Computed values

With r²SCAN, we obtain for KFe2P2 (I4/mmm) a density of 3.61 g/cm³, an energy above competing phases of -58 meV/atom and a cohesive energy of 3.89 eV/atom.
Calculations on Y3FeCrN5 (Imm2) with r²SCAN yield a density of 5.94 g/cm³, an energy above competing phases of 99 meV/atom, a cohesive energy of 5.72 eV/atom and a states at Fermi level of 0.13 per eV per atom.
Calculations on CsYCdTe3 (Cmcm) with r2SCAN+rVV10 yield a density of 5.37 g/cm³, an energy above competing phases of -20 meV/atom and a cohesive energy of 3.64 eV/atom.
With r²SCAN, we obtain for BaMnO3 (Pm-3m) a density of 6.73 g/cm³ and a cohesive energy of 5.23 eV/atom. In experiments on BaMnO3 (β, hexagonal, P63/mmc), the density is 6.11 g/cm³ (X-ray density).
Calculations on BaAu2Se2 (C2/c) with r2SCAN+rVV10 yield a density of 7.93 g/cm³, an energy above competing phases of 22 meV/atom and a cohesive energy of 4.02 eV/atom.
With r2SCAN+U, we obtain for CaFeF5 (C2/c) a density of 3.13 g/cm³ and an energy above competing phases of 17 meV/atom. When CaFeF5 (P21/c) is measured, the density is 3.22 g/cm³.
With r2SCAN+rVV10, we obtain for K3PdP2I (Cmmm) a density of 3.28 g/cm³, an energy above competing phases of 48 meV/atom and a cohesive energy of 3.13 eV/atom.
Calculations on Ni2PdO4 (P4/mmm) with r2SCAN+U yield a density of 6.67 g/cm³ and a states at Fermi level of 0.53 per eV per atom.
With r²SCAN, we obtain for HfNi3B2 (P6/mmm) a density of 10.08 g/cm³, an energy above competing phases of 150 meV/atom, a cohesive energy of 5.92 eV/atom and a states at Fermi level of 0.60 per eV per atom.
With PBE, we obtain for YHfFe4 (F-43m) a density of 8.99 g/cm³, an energy above competing phases of 30 meV/atom, a cohesive energy of 5.22 eV/atom and a states at Fermi level of 0.55 per eV per atom.
Calculations on Mn3Cr3Se8 (R-3m) with r2SCAN+rVV10 yield a density of 5.24 g/cm³, an energy above competing phases of 14 meV/atom, a cohesive energy of 3.95 eV/atom and a states at Fermi level of 0.18 per eV per atom.
Calculations on TlAu3I4 (P-1) with r²SCAN yield a density of 7.43 g/cm³, an energy above competing phases of 24 meV/atom and a cohesive energy of 2.40 eV/atom.